Within the study of adsorption in HSE06+D4 (starting from r2SCAN's structures), L12 Cu3Al (111) is found to have a HSE06+D4 adsorption energy of sulfur of -1.57 eV. Within the study of adsorption in HSE06+D4 (starting from r2SCAN's structures), L12 PtCu3 (111) is found to have a HSE06+D4 adsorption energy of sulfur of -1.22 eV.